crystal & symmetry & system & method & result \\
\hline
trigonal Rh3Zn2Sn & P-3m1 & Mössbauer signal from 119Sn nuclei & DFT (r2SCAN) & Sn isomer shift relative to CaSnO3 or SnO2 1.28 mm/s; quadrupolar splitting for Sn -0.07 mm/s; electric field gradient (EFG) V_zz at tin nuclei 0.80 ×10²¹ V/m²; electric field gradient asymmetry η at the tin nucleus 0.00 \\
hexagonal RhSn & P6_3/mmc & Mössbauer signal from 119Sn nuclei & DFT (r2SCAN) & Sn isomer shift relative to CaSnO3 or SnO2 1.81 mm/s; quadrupolar splitting for Sn -0.50 mm/s; electric field gradient (EFG) V_zz at tin nuclei 6.01 ×10²¹ V/m²; electric field gradient asymmetry η at the tin nucleus 0.00 \\
rhombohedral Ti6SnN & R-3m & Mössbauer signal from 119Sn nuclei & DFT (r2SCAN) & Sn isomer shift relative to CaSnO3 or SnO2 1.53 mm/s; quadrupolar splitting for Sn -0.69 mm/s; electric field gradient (EFG) V_zz at tin nuclei 8.34 ×10²¹ V/m²; electric field gradient asymmetry η at the tin nucleus 0.00 \\
orthorhombic La3RhSn & Pnma & Mössbauer signal from 119Sn nuclei & DFT (r2SCAN) & Sn isomer shift relative to CaSnO3 or SnO2 1.87 mm/s; quadrupolar splitting for Sn 0.23 mm/s; electric field gradient (EFG) V_zz at tin nuclei -2.44 ×10²¹ V/m²; electric field gradient asymmetry η at the tin nucleus 0.92 \\
cubic ordered V3Sn0.5Si0.5 & Pm-3 & Mössbauer signal from 119Sn nuclei & DFT (r2SCAN) & Sn isomer shift relative to CaSnO3 or SnO2 1.47 mm/s; quadrupolar splitting for Sn 0.00 mm/s \\
RbK2Sn2Cl7 & Imm2 & 119Sn Mössbauer spectrum & r²SCAN+rVV10 & Sn isomer shift relative to CaSnO3 or SnO2 3.82 mm/s; quadrupolar splitting for Sn 1.07 mm/s; electric field gradient (EFG) V_zz at tin nuclei -12.7 ×10²¹ V/m²; electric field gradient asymmetry η at the tin nucleus 0.34 \\
hexagonal ErCuSn & P6_3/mmc & Mössbauer signal from 119Sn nuclei & DFT (r2SCAN) & Sn isomer shift relative to CaSnO3 or SnO2 1.63 mm/s; quadrupolar splitting for Sn -0.33 mm/s; electric field gradient (EFG) V_zz at tin nuclei 4.00 ×10²¹ V/m²; electric field gradient asymmetry η at the tin nucleus 0.00 \\
BaCa2Zn2Sn2 & R-3m & 119Sn Mössbauer spectrum & DFT (r2SCAN) & Sn isomer shift relative to CaSnO3 or SnO2 1.92 mm/s; quadrupolar splitting for Sn 1.02 mm/s; electric field gradient (EFG) V_zz at tin nuclei -12.3 ×10²¹ V/m²; electric field gradient asymmetry η at the tin nucleus 0.00 \\